Computed values

When the polar dissociation of an isolated Hf(SiCl3)Cl3 molecule by electron impact to isomerized Hf(SiCl3)Cl2⁺ and Cl⁻ is calculated with PBE0-D3(BJ)//ωB97X-D3(BJ) (remark: not checked against measurements), the thermochemical threshold energy at 0 K is 7.98 eV.
We ran ωB97M-V//ωB97X-D3(BJ) on the gas-phase ion-pair formation e⁻ + MnCpF → MnCp⁺ + F⁻ + e⁻ (remark: not checked against measurements) and found that its thermochemical threshold energy at 0 K is 8.83 eV.
We ran B2GP-PLYP-D3(BJ)//ωB97X-D3(BJ) on the gas-phase dissociative ionization e⁻ + Re(O)Me → ReO⁺ + CH3 + 2 e⁻ (remark: not checked against measurements; a ground state's spin is unsure) and found that its thermochemical threshold energy at 0 K is 12.13 eV.
When electron-impact ion-pair formation from gas-phase SiCl2(OH) giving SiCl(OH)⁺ and Cl⁻ is calculated with CCSD(T)//ωB97X-D3(BJ) (remark: not checked against measurements), the thermochemical threshold energy at 0 K is 8.57 eV.
When the gas-phase electron–PtF6 collision process yielding the PtF5⁺ fragment ion, a neutral F atom and 2 free electrons is calculated with ωB97M-V//ωB97X-D3(BJ) (remark: not checked against measurements), the thermochemical threshold energy at 0 K is 15.16 eV.
When the gas-phase dissociative ionization e⁻ + Al(hfac) → Al⁺ + hfac + 2 e⁻ (hfac: hexafluoroacetylacetonato) is calculated with r2SCAN-D4//ωB97X-D3(BJ) (remark: not checked against measurements), the thermochemical threshold energy at 0 K is 11.34 eV.
We ran ωB97M-V//ωB97X-D3(BJ) on dissociative electron attachment to gas-phase YO yielding O⁻ and Y (remark: not checked against measurements; an atom's spin-orbit lowering may be too small) and found that its thermochemical threshold energy at 0 K is 5.45 eV.
When the electron-attachment-induced fragmentation of vapor-phase MoBr2 into MoBr⁻ and neutral Br is calculated with B2GP-PLYP-D3(BJ)//ωB97X-D3(BJ) (remark: not checked against measurements), the thermochemical threshold energy at 0 K is 2.16 eV.
When the gas-phase dissociative ionization e⁻ + Ru(dmbd)(CO)3 → Ru(CO)3 + dmbd⁺ + 2 e⁻ (dmbd: 2,3-dimethylbutadiene) is calculated with PBE0-D3(BJ)//ωB97X-D3(BJ) (remark: not checked against measurements), the thermochemical threshold energy at 0 K is 11.10 eV.
We ran B2GP-PLYP-D3(BJ)//ωB97X-D3(BJ) on the gas-phase ion-pair formation e⁻ + RuBr → Ru⁺ + Br⁻ + e⁻ (remark: not checked against measurements; an atom's spin-orbit lowering may be too small) and found that its thermochemical threshold energy at 0 K is 7.15 eV.
We ran ωB97M-V//ωB97X-D3(BJ) on dissociative electron attachment to gas-phase SnClI3 yielding Cl⁻ and SnI3 (remark: not checked against measurements) and found that its thermochemical threshold energy at 0 K is -0.17 eV.
When C2H5⁻ formation through loss of neutral CH3 in DEA to gaseous C3H8 (parent molecule: propane) is calculated with ωB97M-V//ωB97X-D3(BJ) (remark: not checked against measurements), the thermochemical threshold energy at 0 K is 4.01 eV.
When the gas-phase ion-pair formation e⁻ + SiCpH3 → SiH3⁺ + Cp⁻ + e⁻ is calculated with CCSD(T)//ωB97X-D3(BJ) (remark: not checked against measurements), the thermochemical threshold energy at 0 K is 9.30 eV.
We ran B2GP-PLYP-D3(BJ)//ωB97X-D3(BJ) on electron-impact ion-pair formation from gas-phase SeOCl2 giving SeCl2⁺ and O⁻ (remark: not checked against measurements) and found that its thermochemical threshold energy at 0 K is 11.49 eV.
When the gas-phase dissociative ionization e⁻ + Zn(EtCp)2 → Zn(EtCp) + EtCp⁺ + 2 e⁻ is calculated with B2GP-PLYP-D3(BJ)//ωB97X-D3(BJ) (remark: not checked against measurements; a ground state's spin is unsure), the thermochemical threshold energy at 0 K is 10.41 eV.
We ran r2SCAN-D4//ωB97X-D3(BJ) on the gas-phase dissociative ionization e⁻ + ZnMe → Zn⁺ + CH3 + 2 e⁻ (remark: not checked against measurements) and found that its thermochemical threshold energy at 0 K is 10.12 eV.